Ca2Sb2O7 [Imma], O vacancy, site 8h at 0 0.09 0.27, in the growth that favours it most | r²SCAN with HSE06 band edges (remark: further charges may be stable) | formation energy with the Fermi level at midgap 0.42 eV